First-principles data

| formula | system | functional | remark | result |
|---|---|---|---|---|
| monoclinic HfO₂ | calcium substituting for hafnium, spin state with total moment 0 μB for defect charge 0 and 1 μB for defect charge -1, metastable form of the defect at charge -1 | DD-r2SCAN | one charge is never the lowest (negative U); such values missed their lab check | reorganisation energy λ for q = -1, starting at the q = 0 equilibrium geometry 4.43 eV |
| beta-Si₃N₄ | vacancy on the silicon sublattice, spin magnetic moments of 2 and 1 μB in charge states 0 and -1, respectively | HISS | such values missed their lab check | reorganisation energy λ for q = 0, starting at the q = -1 equilibrium geometry 0.96 eV; Huang–Rhys factor S for relaxation in charge state 0 from the geometry of charge state -1 11; effective phonon frequency ħΩ for charge state 0 in the 0/-1 configuration coordinate diagram 77 meV; reorganisation energy λ for q = -1, starting at the q = 0 equilibrium geometry 0.99 eV; Huang–Rhys factor S for relaxation in charge state -1 from the geometry of charge state 0 11; effective phonon frequency ħΩ for charge state -1 in the 0/-1 configuration coordinate diagram 84 meV |